r2SCAN+rVV10 gives polar orthorhombic (Pca21) Hf0.5Zr0.5O2 with N on 3.12% of the anion sites and compensating vacancies on 1.56% of the O sites ((111) film at +2% biaxial strain, one quasi-random Hf16Zr16O61N2 cell, single domain, axis 1 the long one and 3 along the polarization as counted from fluorite) (remark: not checked against measurements) a piezoelectric constant d33,f of a clamped film (along its normal) of -0.55 pm/V.